First-principles data

## elementary step OCFO* + * → CFO* + O* on Ir(100)
RPBE//rev-vdW-DF2 results
forward barrier E<sub>a</sub>,fwd, referenced to the adsorbed reactant: 0.96 eV

## *H<sub>2</sub>O → *OH + *H on CH<sub>2</sub>CHCHCH<sub>2</sub>*-precovered Ru(0001), 2.0 CH<sub>2</sub>CHCHCH<sub>2</sub>* nm⁻², supercell area of 1.02 nm²
rev-vdW-DF2 results
remark: this method missed its lab check on clean surfaces' barriers
forward barrier E<sub>a</sub>,fwd, referenced to the adsorbed reactant: 0.61 eV
activation energy of the reverse reaction from the separately adsorbed products: 1.15 eV
ΔE<sub>a</sub>,app (covered − clean), with gas-phase reference states: -0.04 eV

## N<sub>2</sub>H<sub>4</sub>* → 2 NH<sub>2</sub>* on CH<sub>2</sub>CHCH<sub>2</sub>-precovered Rh(211) (2.8 CH<sub>2</sub>CHCH<sub>2</sub>/nm²), supercell area of 1.07 nm²
RPBE//rev-vdW-DF2 results
forward barrier E<sub>a</sub>,fwd, referenced to the adsorbed reactant: 0.41 eV
activation energy of the reverse reaction from the separately adsorbed products: 1.79 eV
ΔE<sub>a</sub>,app (covered − clean), with gas-phase reference states: 0.94 eV

## surface reaction Hf(NH<sub>2</sub>)Br<sub>4</sub>_ads → Hf(NH)Br<sub>4</sub>_ads + H_ads on HfN(100), Hf/N termination
optB88-vdW//rev-vdW-DF2 results
remark: the same calculation in rev-vdW-DF2 missed its lab check
forward barrier E<sub>a</sub>,fwd, referenced to the adsorbed reactant: 1.39 eV

## Ni(PF<sub>3</sub>)<sub>4</sub>* → Ni(PF<sub>3</sub>)<sub>3</sub>* + PF<sub>3</sub>* over NiSi(111) terminated by Ni and Si, Cl precoverage 5.2 nm⁻², supercell area of 1.54 nm²
r2SCAN+rVV10//rev-vdW-DF2 results
remark: the same calculation in rev-vdW-DF2 missed its lab check on clean surfaces' barriers; the barrier may be too high, as the path starts above the reactants' lowest state; the layer rearranges into a higher form than its reference, and a lower one may exist; the search may have missed a lower arrangement of the layer
forward barrier E<sub>a</sub>,fwd, referenced to the adsorbed reactant: 1.91 eV
transition-state energy relative to the gas-phase reactant: 1.28 eV

## the reaction H2O* → OH* + H* on Al/Cu-terminated θ-CuAl2(101)
rev-vdW-DF2 results
remark: this method missed its lab check
forward barrier E<sub>a</sub>,fwd, referenced to the adsorbed reactant: 0.42 eV
transition-state energy relative to the gas-phase reactant: -0.14 eV

## breakdown of Mo(CO)6 already adsorbed on molybdenum (321) into Mo(CO)5* and CO*
optB88-vdW//rev-vdW-DF2 results
remark: the same calculation in rev-vdW-DF2 missed its lab check
forward barrier E<sub>a</sub>,fwd, referenced to the adsorbed reactant: 0.02 eV
transition-state energy relative to the gas-phase reactant: -4.92 eV

## the reaction Al(iPr-amd)(C2H5)2* → Al(iPr-amd)(C2H5)* + C2H5* on Al-terminated NiAl(100), iPr-amd: N,N'-diisopropylacetamidinate
optB88-vdW//rev-vdW-DF2 results
remark: the same calculation in rev-vdW-DF2 missed its lab check; a bond is so stretched that an adsorbate may be little more than its pieces
forward barrier E<sub>a</sub>,fwd, referenced to the adsorbed reactant: 0.34 eV

## the reaction Al(Me-amd)Cl* → Al(Me-amd)* + Cl* on Al/Ru-terminated RuAl(110), Me-amd: N,N'-dimethylacetamidinate
optB88-vdW//rev-vdW-DF2 results
remark: the same calculation in rev-vdW-DF2 missed its lab check
forward barrier E<sub>a</sub>,fwd, referenced to the adsorbed reactant: 0.20 eV